{"compound": "double perovskite NaNd2IrO6", "system": "at 600 K", "method": "r²SCAN", "a-axis lattice thermal conductivity of a single 100 nm grain [W/m·K]": 1.4, "single-grain lattice thermal conductivity κl (b axis, 100 nm grain) [W/m·K]": 1.6, "intragrain lattice thermal conductivity along c for a grain size of 100 nm [W/m·K]": 1.4}
{"compound": "Y(SeO3)F", "space_group": "P21/c", "system": "at 300 K", "method": "r²SCAN", "median MFP of heat-carrying phonons [nm]": 22, "median velocity of the phonons responsible for heat conduction [km/s]": 2.6, "τ_median of heat-conducting phonons [ps]": 6.5}